- Ta-for-Ti substitution at the (011) twin interface in TiSi2 with the C54 structure, solute coverage of one atom per 1.13 nm², a < b < c setting: RPBE (remark: not checked against measurements) min E_seg vs. substitutional solute in bulk TiSi2 (E_seg < 0: segregation favored) 0.06 eV